Computed values

amorphous HfO2 with 6.7 OH per nm², F atom (bonded to S, and to Hf of the surface) of intact adsorbed SF4, coverage 0.84 per nm²
functional: PBEsol ΔSCF on r²SCAN+rVV10 geometries
remark: its lab check passed, but had no case like this; one small patch, and a learned potential made the glass
core-level F 1s binding energy (from the vacuum level of the adsorbate-free surface, calibrated to one measured line): 690.00 eV